1. the gas-phase reaction MoOF4 + Si(OOH)(OSiH3)3 → MoO(OOSi(OSiH3)3)F3 + HF, second reactant: a molecular model of a hydroperoxide; surface modeled: silica: ωB97M-V//ωB97X-D3(BJ) (remark: not checked against measurements; the new group bends back onto the metal, which a surface may not allow) enthalpy change from reactants to products at 298 K 5.7 kJ mol⁻¹, molar Gibbs energy change on reaction at 100 °C and a pressure of 1 bar 29.0 kJ mol⁻¹, molar Gibbs energy change on reaction at 200 °C and a pressure of 1 bar 35.0 kJ mol⁻¹, molar Gibbs energy change on reaction at 300 °C and a pressure of 1 bar 40.9 kJ mol⁻¹, molar Gibbs energy change on reaction at 400 °C and a pressure of 1 bar 46.6 kJ mol⁻¹
2. gas-phase oxidative addition Ir(acac)(cod) + NH3 → IrH(acac)(NH2)(cod), acac: acetylacetonate, cod: 1,5-cyclooctadiene: PBE0-D3(BJ)//ωB97X-D3(BJ) (remark: the same calculation in ωB97M-V missed its lab check on transition metals' reaction enthalpies; a species has a lower, rearranged form) enthalpy change from reactants to products at 298 K 58.1 kJ mol⁻¹
3. the gas-phase silylation Ga(CH3)3 + SiH4 → Ga(SiH3)(CH3)2 + CH4: PW6B95-D3(BJ)//ωB97X-D3(BJ) (remark: not checked against measurements) enthalpy change from reactants to products at 298 K -30.1 kJ mol⁻¹
4. gas-phase reaction IrH(CO)4 → Ir(CO)4 + H: ωB97M(2)//PBE0-D3(BJ) (remark: not checked against measurements) molar enthalpy of reaction at 298 K 317.6 kJ mol⁻¹
5. the gas-phase silylation SiHCl3 + SiH2Cl2 → SiHCl2SiHCl2 + HCl: PBE0-D3(BJ)//ωB97X-D3(BJ) (remark: not checked against measurements) enthalpy change from reactants to products at 298 K 88.6 kJ mol⁻¹
6. the gas-phase reaction TaH3Cp2 → TaH3Cp + Cp: r²SCAN+rVV10//PBE0-D3(BJ) (remark: not checked against measurements) molar enthalpy of reaction at 298 K 454.8 kJ mol⁻¹
7. gas-phase protolysis Ru(dmpd)2 + HCl → Ru(dmpd)Cl + Hdmpd, Hdmpd: 2,4-dimethyl-1,3-pentadiene, dmpd: 2,4-dimethylpentadienyl: PBE0-D3(BJ)//ωB97X-D3(BJ) (remark: the same calculation in ωB97M-V missed its lab check on transition metals' reaction enthalpies) enthalpy change from reactants to products at 298 K 73.5 kJ mol⁻¹
8. the gas-phase abstraction Al(CH3CH(CH3)O)(CH3)2 + OH → Al(CH3CH(CH2)O)(CH3)2 + H2O: PBE0-D3(BJ)//ωB97X-D3(BJ) enthalpy change from reactants to products at 298 K -63.8 kJ mol⁻¹